{"compound": "Ti-alloyed polar Pca2₁ Hf0.5Zr0.5O2 with Ti on 18.8% of cation sites", "system": "stress-free, one quasi-random Hf13Zr13Ti6O64 cell", "method": "HSE06 hybrid DFT", "remark": "not checked against measurements", "mean optical permittivity": 4.72}
{"compound": "dinickel silicide (Ni2Si)", "space_group": "Pnma", "system": "(111) facet, outer planes as cut: Si/Si/Ni2/Si at depths of 0.0/0.2/0.4/0.6 Å, axes: 5.0 × 3.7 × 7.0 Å", "experimental value": "Ni2Si (Pnma): work function = 4.94 eV", "method": "rev-vdW-DF2", "remark": "not checked against measurements", "work function [eV]": 4.88}